Simulation summary

[GGA-PBEsol] Ti2Ni3Si4 (P-3m1): ΔH_f = -0.46 eV per atom
[WC] Ti4HfSiN2 (P-6m2) (remark: doubtful: it includes the strain energy of another functional's geometry): ΔH_f = -1.17 eV per atom
[r²SCAN] CaCu6Ga2 (P4/mmm): ΔH_f = -0.16 eV per atom
[GGA-PBEsol] Pt2NiIrAl6 (P3m1): ΔH_f = -0.84 eV per atom
[HSE] Mo2GaC (R-3m): ΔH_f = -0.04 eV per atom
[HSE] La2YIn3Se6 (C2/m) (remark: doubtful: it includes the strain energy of another functional's geometry): ΔH_f = -1.51 eV per atom
[MS0] Pt5PdZn4 (P4/mmm) (remark: doubtful: it includes the strain energy of another functional's geometry): ΔH_f = -0.45 eV per atom
[r2SCAN-L] MnFePd2 (I4/mmm) (remark: not the ground state): ΔH_f = -0.11 eV per atom
[HSE] Ta2NbMo3 (R-3m): ΔH_f = -0.02 eV per atom
[PET-MAD-S 1.6 (machine-learned potential)] W3Ta7 (C2/m): ΔH_f = -0.05 eV per atom
[r2SCAN+D3(BJ)] Bi2Sb4Se9 (P-1): ΔH_f = -0.33 eV per atom
[SCAN] Ta3GaC2 (P6_3/mmc) (remark: doubtful: it includes the strain energy of another functional's geometry): ΔH_f = -0.59 eV per atom
[rev-vdW-DF2] MoReS4 (P-6m2): ΔH_f = -0.71 eV per atom
[GGA-PBEsol] Zr2NbSb (P4/mmm): ΔH_f = -0.44 eV per atom
[PET-OMat-S (machine-learned potential)] B6NAs5 (Pmm2): ΔH_f = 0.05 eV per atom
[r²SCAN] Mg3Al2O6 (R3m): ΔH_f = -2.99 eV per atom